Simulation summary

the gas-phase reaction Hf(MeCp)2(CH3)2 + HOSiH2OSiH2OH → Hf(OSiH2OSiH2OH)(MeCp)2(CH3) + CH4, path: direct proton transfer from the second OH; second reactant: a molecular model of a pair of neighbouring silanols; surface modeled: silica
functional: transition-state theory with Eckart tunneling on ωB97M-V//ωB97X-D3(BJ)
remark: not checked against measurements
decadic logarithm of the fraction of reactive collisions in the infinite-pressure limit at 100 °C: -10.2
decadic logarithm of the fraction of reactive collisions in the infinite-pressure limit at 200 °C: -9.9
decadic logarithm of the fraction of reactive collisions in the infinite-pressure limit at 300 °C: -9.6
decadic logarithm of the fraction of reactive collisions in the infinite-pressure limit at 400 °C: -9.5

oxidative addition Mo(CH₂CHCHCH₂)₂(g) + Si₂H₆(g) → Mo(CH₂CHCHCH₂)₂(SiH₃)₂(g)
functional: transition-state theory with Eckart tunneling on ωB97M-V//ωB97X-D3(BJ)
remark: this method missed its lab check on rates; needs a change of spin, so may be far slower; may be far slower at low pressure; a path in another spin may be far faster
log10 of the per-collision reaction probability at 100 °C for the triplet pathway in the high-pressure limit: -9.7
log10 of the per-collision reaction probability at 200 °C for the triplet pathway in the high-pressure limit: -8.9
log10 of the per-collision reaction probability at 300 °C for the triplet pathway in the high-pressure limit: -8.3
log10 of the per-collision reaction probability at 400 °C for the triplet pathway in the high-pressure limit: -7.9

the gas-phase ligand exchange MoO2Br2 + Ga(CH3)3 → MoO2(CH3)Br + Ga(CH3)2Br
functional: transition-state theory with Eckart tunneling on ωB97M-V//ωB97X-D3(BJ)
remark: not checked against measurements; overstated, as the saddle lies below the reactants
decadic logarithm of the fraction of reactive collisions in the infinite-pressure limit at 100 °C: -6.9
decadic logarithm of the fraction of reactive collisions in the infinite-pressure limit at 200 °C: -6.7
decadic logarithm of the fraction of reactive collisions in the infinite-pressure limit at 300 °C: -6.6
decadic logarithm of the fraction of reactive collisions in the infinite-pressure limit at 400 °C: -6.5

gas-phase abstraction reaction of GaF₃ with SiCl₃ to give GaF₂ and SiCl₃F
functional: transition-state theory with Eckart tunneling on ωB97M-V//ωB97X-D3(BJ)
remark: overstated, as the saddle lies below the reactants
decadic logarithm of the fraction of reactive collisions in the infinite-pressure limit at 100 °C: -1.7
decadic logarithm of the fraction of reactive collisions in the infinite-pressure limit at 200 °C: -2.4
decadic logarithm of the fraction of reactive collisions in the infinite-pressure limit at 300 °C: -2.9
decadic logarithm of the fraction of reactive collisions in the infinite-pressure limit at 400 °C: -3.3

gas-phase protolysis TaH2Cp2I + HI → TaHCp2I2 + H2
functional: transition-state theory with Eckart tunneling on ωB97M-V//ωB97X-D3(BJ)
remark: this method missed its lab check on rates
decadic logarithm of the fraction of reactive collisions in the infinite-pressure limit at 100 °C: -7.8
decadic logarithm of the fraction of reactive collisions in the infinite-pressure limit at 200 °C: -6.9
decadic logarithm of the fraction of reactive collisions in the infinite-pressure limit at 300 °C: -6.2
decadic logarithm of the fraction of reactive collisions in the infinite-pressure limit at 400 °C: -5.8

the gas-phase protolysis Ta(CH3O)2(NH2)3 + NH3 → Ta(CH3O)(NH2)4 + CH3OH
functional: transition-state theory with Eckart tunneling on ωB97M-V//ωB97X-D3(BJ)
remark: this method missed its lab check on rates
decadic logarithm of the fraction of reactive collisions in the infinite-pressure limit at 100 °C: -12.3
decadic logarithm of the fraction of reactive collisions in the infinite-pressure limit at 200 °C: -10.8
decadic logarithm of the fraction of reactive collisions in the infinite-pressure limit at 300 °C: -9.8
decadic logarithm of the fraction of reactive collisions in the infinite-pressure limit at 400 °C: -9.0

gas-phase formation of Ga(C₂H₅)(NH₂)₂ and C₂H₆ from Ga(C₂H₅)₂(NH₂) and NH₃ by protonolysis
functional: transition-state theory with Eckart tunneling on ωB97M-V//ωB97X-D3(BJ)
remark: this method missed its lab check on rates
decadic logarithm of the fraction of reactive collisions in the infinite-pressure limit at 100 °C: -16.3
decadic logarithm of the fraction of reactive collisions in the infinite-pressure limit at 200 °C: -13.9
decadic logarithm of the fraction of reactive collisions in the infinite-pressure limit at 300 °C: -12.2
decadic logarithm of the fraction of reactive collisions in the infinite-pressure limit at 400 °C: -10.9

gas-phase OA reaction Rh(C₂H₄)₂(acac) + GeH₄ ⟶ RhH(C₂H₄)₂(GeH₃)(acac), acac: acetylacetonate
functional: transition-state theory with Eckart tunneling on ωB97M-V//ωB97X-D3(BJ)
remark: this method missed its lab check on rates; may be far slower at low pressure
decadic logarithm of the fraction of reactive collisions in the infinite-pressure limit at 100 °C: -9.3
decadic logarithm of the fraction of reactive collisions in the infinite-pressure limit at 200 °C: -8.2
decadic logarithm of the fraction of reactive collisions in the infinite-pressure limit at 300 °C: -7.5
decadic logarithm of the fraction of reactive collisions in the infinite-pressure limit at 400 °C: -7.0

oxidative addition Pt(CH₃)₂(CO)₂(g) + CH₄(g) → PtH(CH₃)₃(CO)₂(g)
functional: transition-state theory with Eckart tunneling on ωB97M-V//ωB97X-D3(BJ)
remark: this method missed its lab check on rates; may be far slower at low pressure
decadic logarithm of the fraction of reactive collisions in the infinite-pressure limit at 100 °C: -36.5
decadic logarithm of the fraction of reactive collisions in the infinite-pressure limit at 200 °C: -29.6
decadic logarithm of the fraction of reactive collisions in the infinite-pressure limit at 300 °C: -25.1
decadic logarithm of the fraction of reactive collisions in the infinite-pressure limit at 400 °C: -21.9

gas-phase protolysis Ru(acac)2(CO)2 + HI → Ru(acac)I(CO)2 + Hacac, Hacac: acetylacetone (enol), acac: acetylacetonate
functional: transition-state theory with Eckart tunneling on ωB97M-V//ωB97X-D3(BJ) (ωB97X-V for some structures)
remark: this method missed its lab check on rates
decadic logarithm of the fraction of reactive collisions in the infinite-pressure limit at 100 °C: -11.4
decadic logarithm of the fraction of reactive collisions in the infinite-pressure limit at 200 °C: -9.8
decadic logarithm of the fraction of reactive collisions in the infinite-pressure limit at 300 °C: -8.8
decadic logarithm of the fraction of reactive collisions in the infinite-pressure limit at 400 °C: -8.1

gas-phase protolysis Mo((CH3)3CN)2Cl2 + CH3OH → Mo((CH3)3CN)2(CH3O)Cl + HCl
functional: transition-state theory with Eckart tunneling on ωB97M-V//ωB97X-D3(BJ)
remark: this method missed its lab check on rates
decadic logarithm of the fraction of reactive collisions in the infinite-pressure limit at 100 °C: -9.9
decadic logarithm of the fraction of reactive collisions in the infinite-pressure limit at 200 °C: -9.0
decadic logarithm of the fraction of reactive collisions in the infinite-pressure limit at 300 °C: -8.4
decadic logarithm of the fraction of reactive collisions in the infinite-pressure limit at 400 °C: -7.9

gas-phase reaction Hf(MeCp)2(CH3)2 + Si(OH)(NH2)3 → Hf(OSi(NH2)3)(MeCp)2(CH3) + CH4, second reactant: a molecular model of a silanol on nitride; surface modeled: silicon nitride
functional: transition-state theory with Eckart tunneling on ωB97M-V//ωB97X-D3(BJ)
remark: not checked against measurements
decadic logarithm of the fraction of reactive collisions in the infinite-pressure limit at 100 °C: -9.5
decadic logarithm of the fraction of reactive collisions in the infinite-pressure limit at 200 °C: -9.3
decadic logarithm of the fraction of reactive collisions in the infinite-pressure limit at 300 °C: -9.2
decadic logarithm of the fraction of reactive collisions in the infinite-pressure limit at 400 °C: -9.1